revM06 gives orthorhombic Ba4SbBr5 (Immm) a computed band gap of 3.14 eV.

TPSSh predicts that rhombohedral CdAlSbTe (R3m) has a computed band gap of 1.69 eV.

r2SCANh predicts that stannite CuZn2InS4 (I-42m) (+2.4% axial strain along [110] at fixed cross-section) has a computed band gap of 1.78 eV.

r2SCANh predicts that rhombohedral RbK2LaCl6 (R3) (+4.5% uniaxial strain parallel to [0001]) has a computed band gap of 6.68 eV.

optB88-vdW predicts that orthorhombic CsRbSbF5 (Amm2) (-0.8% biaxial strain parallel to (100)) has a computed band gap of 4.83 eV.

r2SCAN+D3(BJ) predicts that triclinic Sc2SnSi3O11 (P1) (lattice fixed to that of Al2SnSi3O11) has a computed band gap of 4.07 eV.

DFT-PBEsol gives Na3WO3F3 (R3) (+2.4% uniaxial strain along [0001], other dimensions held) a computed band gap of 4.54 eV.

In the lab, unstrained Mg2SiO4 (forsterite, olivine, Pnma) shows a band gap of 8.8 eV (approximate). DFT-PBEsol gives orthorhombic Mg2SiO4 (Cmc21) ((001)-plane biaxial strain: +2.4%, cell clamped out of plane) a computed band gap of 4.20 eV.

DFT-HSE06 gives monoclinic Na4H4TeSSe2 (Cm) a computed band gap of 3.52 eV.

DFT-HSE06 predicts that trigonal Ga5AlP6 (P3m1) has a computed band gap of 2.16 eV.

GW (G0W0@HSE06) predicts that trigonal MgHg2Zn3S6 (P3m1) (at p = 1 GPa) has a computed band gap of 2.20 eV.

mBEEF predicts that orthorhombic Co4RuWSi4 (Cmmm) has a computed band gap of 0.00 eV.

DFT-HSE06 gives tetragonal CaY3 (P4/mmm) a computed band gap of 0.00 eV.

CAM-B3LYP+SOC gives Sr2Ca2Cd2P2BiSb (Cm) a computed band gap of 3.06 eV.

DFT (LDA) predicts that trigonal Ge2As2Te5 (P-3m1) has a computed band gap of 0.17 eV.

DFT-PBEsol predicts that monoclinic Ca2SnPb3Te6 (C2) (remark: doubtful: it relaxed to a cell whose proportions differ from the given one's by over 8%) has a computed band gap of 0.83 eV.

Experimentally, BP (zinc blende, F-43m) has a band gap of 2.0 eV. WC predicts that wurtzite BP (P63mc) has a computed band gap of 0.90 eV.

DFT-HSE06 predicts that tetragonal Al2CO (P-4m2) ((001)-plane biaxial strain: +2%, cell clamped out of plane) has a computed band gap of 2.10 eV.

DFT-HSE06 predicts that InBSb2 (P-4m2) (+1.6% uniaxial strain along [001], other dimensions held) has a computed band gap of 0.00 eV.

DFT (LDA) gives CsBeBrCl2 (Cc) (+2.4% uniaxial strain along [100], other dimensions held) a computed band gap of 4.68 eV.

PBE0-1/3 predicts that trigonal GaAl2P2As (P3m1) (at p = 1.5 GPa) has a computed band gap of 3.25 eV.

DFT-PBEsol predicts that orthorhombic TiNbGe2Si2 (F222) has a computed band gap of 0.00 eV.

DFT-HSE06 gives cubic CuHf3N4 (Pm-3m) a computed band gap of 0.00 eV.

HSE06+D3(BJ) gives rhombohedral Y2S2Se (R-3m) a computed band gap of 3.05 eV.